Computed values

DFT-HSE06 run on adatom of S on free-standing monolayer WS2 (2H) under 2% biaxial compression finished: favored charge state with the Fermi energy at the gap centre = 0.00 e, exclusively stable charge state = 0.00 e
dielectric-dependent range-separated hybrid r2SCAN run on Re_Mo in free-standing monolayer 2H-MoS₂ under 2% biaxial compressive strain finished: favored charge state with the Fermi energy at the gap centre = 1 e, stable charge state, max. = 1 e, minimum stable charge state = -1 e
rev-vdW-DF2 run on Bi_ad on free-standing ML 2H-WSe₂ finished: favored charge state with the Fermi energy at the gap centre = 0.00 e